First-principles data

## sulvanite-type Cu3TaS4 (P-43m)
DFT-r2SCAN results
E_f: -0.72 eV atom⁻¹

## monoclinic Br4OPaTl (#12)
r²SCAN+rVV10 results
E_f: -1.93 eV atom⁻¹

## triclinic BLiO5U (#2)
r²SCAN+rVV10 results
E_f: -2.89 eV atom⁻¹

## KSr3SnSb (Pmc21)
r²SCAN+rVV10 results
E_f: -0.80 eV atom⁻¹

## Ca3Cu2S2F4 (I4/mmm)
optB86b-vdW results
E_f: -2.71 eV atom⁻¹

## SrPd9Si2P3 (P63/mmc)
DFT-r2SCAN results
E_f: -0.63 eV atom⁻¹

## monoclinic O6Se2Ti (#14)
DFT-r2SCAN results
E_f: -1.63 eV atom⁻¹

## tetragonal FeO4Zn3 (#121)
DFT-r2SCAN results
E_f: -1.50 eV atom⁻¹

## orthorhombic O2PdRb2 (#71)
DFT-r2SCAN results
E_f: -1.09 eV atom⁻¹

## Heusler Au2ZrIn (Fm-3m)
DFT-r2SCAN results
E_f: -0.53 eV atom⁻¹

## CaCu4Zn2 (I4/mmm)
DFT-r2SCAN results
E_f: -0.13 eV atom⁻¹

## tetragonal LaP2Ru2 (#139)
DFT-r2SCAN results
E_f: -1.14 eV atom⁻¹

## Nd2Ti2O5S2 (I4/mmm)
DFT-r2SCAN results
E_f: -3.16 eV atom⁻¹

## Hg2InSe3I (P21)
r²SCAN+rVV10 results
E_f: -0.42 eV atom⁻¹

## Ba2PdThO6 (Fm-3m)
DFT-HSE06 results
E_f: -2.46 eV atom⁻¹

## orthorhombic I2Nb2STe (#44)
r²SCAN+rVV10 results
E_f: -0.83 eV atom⁻¹

## AgTiI5 (I-4)
r²SCAN+rVV10 results
E_f: -0.60 eV atom⁻¹

## AgBr2 (C2/m)
vdW-DF3-opt2 results
E_f: -0.23 eV atom⁻¹

## Th3Cd2C (Cmmm)
DFT-r2SCAN results
E_f: -0.29 eV atom⁻¹

## monoclinic Cl2Cs4O (#12)
r²SCAN+rVV10 results
E_f: -1.83 eV atom⁻¹

## Lu2H2SeI2 (Imm2)
r²SCAN+D3 results
E_f: -1.27 eV atom⁻¹

## trigonal K2O3Te (#147)
r²SCAN+rVV10 results
E_f: -1.67 eV atom⁻¹

## Cd3Si8C8 (P3m1)
DFT-r2SCAN results
E_f: -0.22 eV atom⁻¹

## triclinic HO3RbSe (#2)
DFT-r2SCAN results
E_f: -1.28 eV atom⁻¹